Computed values

ωB97M-V//ωB97X-D3(BJ) predicts that gaseous Se(NMe2) (name: (dimethylamido)selenium) has a Se 4p share of the orbital emptied by vertical ionization of 60 %, a N 2p share of the orbital emptied by vertical ionization of 31 %, a H 1s share of the orbital emptied by vertical ionization of 6 % and a root-mean-square radius of the orbital emptied by vertical ionization of 1.7 Å.

ωB97M-V//ωB97X-D3(BJ) gives gaseous SeO (name: selenium monoxide) a Se 4p share of the orbital emptied by vertical ionization of 66 %, a O 2p share of the orbital emptied by vertical ionization of 32 % and a root-mean-square radius of the orbital emptied by vertical ionization of 1.4 Å.

ωB97M-V//ωB97X-D3(BJ) predicts that gaseous Se2 (name: diselenium) has a Se 4p share of the orbital emptied by vertical ionization of 100 % and a root-mean-square radius of the orbital emptied by vertical ionization of 1.8 Å.

ωB97M-V//ωB97X-D3(BJ) predicts that gaseous SeF2 (name: selenium difluoride) has a Se 4p share of the orbital emptied by vertical ionization of 82 %, a F 2p share of the orbital emptied by vertical ionization of 17 % and a root-mean-square radius of the orbital emptied by vertical ionization of 1.4 Å.

ωB97M-V//ωB97X-D3(BJ) gives gaseous Se(iPr)2 (name: diisopropylselenium) a Se 4p share of the orbital emptied by vertical ionization of 92 %, a H 1s share of the orbital emptied by vertical ionization of 4 % and a root-mean-square radius of the orbital emptied by vertical ionization of 1.6 Å.

ωB97M-V//ωB97X-D3(BJ) gives gaseous SeH(tBu) (name: (tert-butyl)hydridoselenium) a Se 4p share of the orbital emptied by vertical ionization of 95 % and a root-mean-square radius of the orbital emptied by vertical ionization of 1.5 Å.

ωB97M-V//ωB97X-D3(BJ) predicts that gaseous SeMe2 (name: dimethylselenium) has a Se 4p share of the orbital emptied by vertical ionization of 92 %, a H 1s share of the orbital emptied by vertical ionization of 7 % and a root-mean-square radius of the orbital emptied by vertical ionization of 1.5 Å.

ωB97M-V//ωB97X-D3(BJ) gives gaseous SeBr2 (name: selenium dibromide) a Se 4p share of the orbital emptied by vertical ionization of 66 %, a Br 4p share of the orbital emptied by vertical ionization of 34 % and a root-mean-square radius of the orbital emptied by vertical ionization of 1.9 Å.

ωB97M-V//ωB97X-D3(BJ) predicts that gaseous Se(OMe) (name: methoxoselenium) has a Se 4p share of the orbital emptied by vertical ionization of 92 %, a O 2p share of the orbital emptied by vertical ionization of 5 % and a root-mean-square radius of the orbital emptied by vertical ionization of 1.4 Å.